* h-BN [P63/mmc], Al on B's site next to N on B's site, at the measured lattice, charge +2, atom: B with 3 N at 1.41 to 1.51 Å, 2.5 Å from the defect: PBEsol ΔSCF on r2SCAN geometries (remark: such values missed their lab check, which had only other elements) B 1s core-level shift relative to the perfect crystal 2.40 eV
* 4H-carborundum [P6₃mc, hexagonal], B_C-Si_C associate, 4H polytype, charge -1, on the C site with 4 Si at 1.89 Å, atom: B with 4 Si at 1.89 to 1.91 Å, part of the defect: PBEsol ΔSCF on r2SCAN geometries (remark: such values missed their lab check, which had only other elements) B 1s core-level binding energy shift relative to substitutional B on the Si site in charge state -1 -3.61 eV
* bare cubic TaN(100), distorted, B atom (bonded to 4 H and B; one of 2 alike) of intact adsorbed B2H6, coverage 0.65 per nm²: RPBE ΔSCF on r2SCAN+rVV10 geometries (remark: not checked against measurements; the thin slab distorts; the surface is metastable, as it has a lower form; the slab is probably too thin, so it may be 0.4 eV off; at best metastable, as a reacted form is lower) B 1s CLS (reference: B bonded to 4 H and B in B₂H₆ gas, adsorbate-free surface WF added) -3.88 eV
* clean (110) surface of tantalum, B atom (in BCl2; bonded to 2 Cl, and to 3 Ta of the surface) of the adsorbed product of the step BCl3 → BCl2* + Cl*, at a coverage of 0.81/nm²: PBEsol ΔSCF on r2SCAN+rVV10 geometries (remark: not checked against measurements; the product may have lower forms) B 1s BE shift from B with 3 bonded Cl neighbors in BCl₃ vapor (WF of the adsorbate-free surface added) -5.21 eV